DFT results

Task: estimate the PET-OMat-S (machine-learned potential) result for Al<sub>3</sub>GaP<sub>2</sub>As<sub>2</sub> (space group No. 6) ((001) plane strained biaxially by +2%, remaining dimensions unchanged).
Answer: strain energy E<sub>s</sub> 9.369 meV/atom and direction-averaged in-plane stress σ<sub>ip</sub> (positive for tension) 3.254 GPa

Q: What does EAM (force field) give for Ni<sub>3</sub>Fe<sub>2</sub> (space group No. 164) (-3% (0001) biaxial strain)?
A: The strain energy E<sub>s</sub> is 26.55 meV/atom and the direction-averaged in-plane stress σ<sub>ip</sub> (positive for tension) is -13.96 GPa.

Q: What does PET-MAD-S 1.6+D3(BJ) (machine-learned potential) give for Al<sub>4</sub>GaInAs<sub>6</sub> (space group No. 21) (-1.2% (001) biaxial strain)?
A: The strain energy E<sub>s</sub> is 2.145 meV/atom and the direction-averaged in-plane stress σ<sub>ip</sub> (positive for tension) is -1.231 GPa.

Q: What does SevenNet-l3i5+D3(BJ) (machine-learned potential) give for HfSiC<sub>2</sub> (space group No. 160) ((0001) plane strained biaxially by +3%, remaining dimensions unchanged)?
A: The strain energy E<sub>s</sub> is 27.02 meV/atom and the direction-averaged in-plane stress σ<sub>ip</sub> (positive for tension) is 10.35 GPa.

Task: estimate the MACE-MPA-0+D3(BJ) (machine-learned potential) result for CaMg<sub>2</sub>PBi (space group No. 156) ((11-20) plane strained biaxially by +3.6%, remaining dimensions unchanged).
Answer: strain energy E<sub>s</sub> 20.52 meV/atom and direction-averaged in-plane stress σ<sub>ip</sub> (positive for tension) 3.379 GPa

Task: estimate the DFT-LDA result for Zn<sub>2</sub>SeTe (space group No. 160) ((0001) plane strained biaxially by +1.5%, remaining dimensions unchanged).
Answer: strain energy E<sub>s</sub> 4.921 meV/atom and direction-averaged in-plane stress σ<sub>ip</sub> (positive for tension) 2.015 GPa

Task: estimate the PET-OMat-S (machine-learned potential) result for NiCoFe<sub>2</sub> (space group No. 123) (+0.5% (100) biaxial strain).
Answer: strain energy E<sub>s</sub> -0.011 meV/atom and direction-averaged in-plane stress σ<sub>ip</sub> (positive for tension) -0.011 GPa

Q: What does PET-MAD-S 1.6 (machine-learned potential) give for delafossite CuInO2 (space group R-3m) (+1.6% biaxial strain in the (10-10) plane)?
A: The strain energy E<sub>s</sub> is 5.586 meV/atom and the direction-averaged in-plane stress σ<sub>ip</sub> (positive for tension) is 4.040 GPa.

Task: estimate the MACE-MPA-0 (machine-learned potential) result for wurtzite MgSe (space group P63mc) (+3% biaxial strain in the (11-20) plane).
Answer: strain energy E<sub>s</sub> 11.44 meV/atom and direction-averaged in-plane stress σ<sub>ip</sub> (positive for tension) 2.278 GPa

Q: What does SevenNet-0 (machine-learned potential) give for GaAlP2 (space group P-4m2) (+3% uniaxial strain along [100], other dimensions held)?
A: The strain energy E<sub>s</sub> is 7.100 meV/atom and the longitudinal stress in uniaxial tension (+) or compression (−) is 3.637 GPa.

Q: What does PET-OMat-S (machine-learned potential) give for Al<sub>5</sub>GaInAs<sub>7</sub> (space group No. 8) (+2% [010] uniaxial strain, lateral dimensions fixed)?
A: The strain energy E<sub>s</sub> is 3.390 meV/atom and the longitudinal stress in uniaxial tension (+) or compression (−) is 2.229 GPa.

Task: estimate the DFT (PBEsol) result for Fe5Co4Ni (space group Cmmm) (+2.4% biaxial strain in the (001) plane, other dimensions held) (remark: doubtful).
Answer: strain energy E<sub>s</sub> 16.04 meV/atom

Q: What does PET-OMat-S (machine-learned potential) give for Mn2Co3Ni3 (space group Pmm2) (+6.75% shear strain between [100] and [001])?
A: The strain energy E<sub>s</sub> is 20.58 meV/atom and the shearing stress (τ) is 8.761 GPa.

Task: estimate the PET-OMAD-S (machine-learned potential) result for WCoSi (space group Amm2) (-0.8% uniaxial strain along [010]).
Answer: strain energy E<sub>s</sub> 0.860 meV/atom and longitudinal stress in uniaxial tension (+) or compression (−) -2.886 GPa

Task: estimate the CHGNet 0.3.0 (machine-learned potential) result for SnCSi<sub>2</sub>O<sub>8</sub> (space group No. 5) (+3% (010) biaxial strain).
Answer: strain energy E<sub>s</sub> 4.114 meV/atom and direction-averaged in-plane stress σ<sub>ip</sub> (positive for tension) 1.677 GPa

Task: estimate the PET-OMAD-S (machine-learned potential) result for ZnMgO<sub>2</sub> (space group No. 166) (under uniaxial strain of +1% in the [1-100] direction).
Answer: strain energy E<sub>s</sub> 0.734 meV/atom and longitudinal stress in uniaxial tension (+) or compression (−) 2.411 GPa

Q: What does DFT (PBEsol) give for a two-dimensional crystal of MoSeTe (under an in-plane biaxial strain of +0.75%)?
A: The strain energy E<sub>s</sub> is 1.307 meV/atom and the average in-plane stress σ<sub>2D</sub> (+ tensile, − compressive) is 0.981 N/m.

Task: estimate the PET-OMat-S+D3(BJ) (machine-learned potential) result for AlAuSe<sub>2</sub> (space group No. 31) (under uniaxial strain of +1.2% in the [100] direction).
Answer: strain energy E<sub>s</sub> 0.737 meV/atom and longitudinal stress in uniaxial tension (+) or compression (−) 0.862 GPa

Q: What does DFT (PBE) give for Cu<sub>6</sub>PtRh (space group No. 187) ((10-10) plane strained biaxially by +2%, remaining dimensions unchanged) (remark: doubtful)?
A: The strain energy E<sub>s</sub> is 10.08 meV/atom.

Q: What does GFN1-xTB (tight binding) give for B1 PbSe (-0.8% (110) biaxial strain)?
A: The strain energy E<sub>s</sub> is 1.842 meV/atom and the direction-averaged in-plane stress σ<sub>ip</sub> (positive for tension) is -1.440 GPa.

Q: What does r2SCAN meta-GGA give for Ga2AlP3 (space group I-4m2) (-0.8% biaxial strain in the (001) plane)?
A: The strain energy E<sub>s</sub> is 1.286 meV/atom and the direction-averaged in-plane stress σ<sub>ip</sub> (positive for tension) is -1.198 GPa.

Q: What does DFT (PBEsol) give for ScAlN2 (space group P4/mmm) (+2.4% biaxial strain in the (100) plane)?
A: The strain energy E<sub>s</sub> is 18.08 meV/atom and the direction-averaged in-plane stress σ<sub>ip</sub> (positive for tension) is 11.90 GPa.

Task: estimate the MACE-MPA-0 (machine-learned potential) result for Ni<sub>2</sub>FeMn (space group No. 44) (+1.5% (001) biaxial strain).
Answer: strain energy E<sub>s</sub> 4.049 meV/atom and direction-averaged in-plane stress σ<sub>ip</sub> (positive for tension) 3.527 GPa

Q: What does GFN1-xTB (tight binding) give for Bi2TeSe (space group P3m1) (+1.5% biaxial strain in the (0001) plane)?
A: The strain energy E<sub>s</sub> is 2.271 meV/atom and the direction-averaged in-plane stress σ<sub>ip</sub> (positive for tension) is 0.847 GPa.

Q: What does WC give for a sheet of ZrNCl (+2.4% biaxial strain in its plane)?
A: The strain energy E<sub>s</sub> is 14.51 meV/atom and the average in-plane stress σ<sub>2D</sub> (+ tensile, − compressive) is 3.862 N/m.

Task: estimate the SevenNet-0 (machine-learned potential) result for ZrTiN2 (space group R-3m) (-3.6% biaxial strain in the (0001) plane, other dimensions held).
Answer: strain energy E<sub>s</sub> 53.27 meV/atom and direction-averaged in-plane stress σ<sub>ip</sub> (positive for tension) -23.33 GPa

Q: What does SevenNet-0+D3(BJ) (machine-learned potential) give for a two-dimensional crystal of ZrS<sub>2</sub> (under an in-plane biaxial strain of +2%)?
A: The strain energy E<sub>s</sub> is 7.767 meV/atom and the average in-plane stress σ<sub>2D</sub> (+ tensile, − compressive) is 1.562 N/m.

Task: estimate the PBE+D3 result for LiOH (space group No. 129) (under uniaxial strain of -0.75% in the [100] direction).
Answer: strain energy E<sub>s</sub> 0.049 meV/atom and longitudinal stress in uniaxial tension (+) or compression (−) -0.483 GPa

Task: estimate the PET-OMat-S (machine-learned potential) result for Co<sub>2</sub>PdPbO<sub>4</sub> (space group No. 10) (under uniaxial strain of +0.75% in the [010] direction).
Answer: strain energy E<sub>s</sub> 0.432 meV/atom and longitudinal stress in uniaxial tension (+) or compression (−) 1.645 GPa

Task: estimate the DFT-LDA result for a two-dimensional crystal of AlCuPBr (under an in-plane biaxial strain of -1%).
Answer: strain energy E<sub>s</sub> 0.959 meV/atom and average in-plane stress σ<sub>2D</sub> (+ tensile, − compressive) -0.694 N/m

Task: estimate the DFT (PBEsol) result for elpasolite YLiCs<sub>2</sub>Cl<sub>6</sub> (under uniaxial strain of +2% in the [110] direction).
Answer: strain energy E<sub>s</sub> 1.038 meV/atom and longitudinal stress in uniaxial tension (+) or compression (−) 0.582 GPa

Task: estimate the DFT-LDA result for Ba<sub>2</sub>F<sub>2</sub>ClI (space group No. 99) (under uniaxial strain of -0.5% in the [110] direction).
Answer: strain energy E<sub>s</sub> 0.120 meV/atom and longitudinal stress in uniaxial tension (+) or compression (−) -0.311 GPa